Task: estimate the hybrid DFT (HSE06) result for a neutral O vacancy (4-fold site) in K2Pb2Ge2O7 [P-3] (26-atom cell).
Answer: average outward relaxation of the first-neighbor shell around the defect -0.058 Å and largest displacement magnitude among host-lattice atoms 0.492 Å